LAK on r2SCAN geometries run on a-In-Ga-O (cation ratio In:Ga = 3:1), O atom (bonded to 2 In and 1 Ga; 2.93 Å from the defect) at an O vacancy (charge +2; the missing O was bonded to 2 In and 2 Ga; nearest metals Ga at 2.0 Å, Ga at 2.1 Å, In at 2.6 Å, In at 2.7 Å and In at 3.6 Å) (remark: such values missed their lab check; a learned potential made the glass) finished: C_Q(¹⁷O) = 5.50 MHz
r2SCAN meta-GGA run on 4H-carborundum, mercury substitutional on silicon, 4H polytype, -2 charge state, Si site with 4 C neighbors at 1.89–1.90 Å (remark: such values missed their lab check; the frozen core may make Si's shifts 10 to 20% too large) finished: initial-state Si 2p core-level binding energy shift relative to the pristine crystal, averaged over 8 atoms at 3.1 Å from the defect center (lower value of 2 inequivalent site types at that distance) = -0.97 eV, average initial-state Si 2p core-level shift (CLS, binding-energy scale) from pristine bulk for 3 atoms in the shell 3.1 Å from the defect center, higher in value of the shell's 2 environments = -0.93 eV
LC-ωPBE run on a Ge dangling bond (backed by three O) near the interface of GeO2 on Ge(001), 3.7 Å into the amorphous GeO2 from interface 2, total charge 0, reaction: Ge• + H2O → Ge-OH + H (remark: one path at one site in one model; the released atom ends up bonded, not free; the reactants have a lower arrangement; not checked against measurements) finished: forward energy barrier = 1.69 eV, EFS − EIS = 0.07 eV
DFT (PBEsol) run on θ-CuAl₂ with Ta substituted on Cu sites at the (112)[11̄0] symmetric tilt grain boundary, one impurity atom per 0.83 nm² (remark: not checked against measurements) finished: energy change on moving the solute from a substitutional site in bulk CuAl₂ to the most stable segregation site = -1.36 eV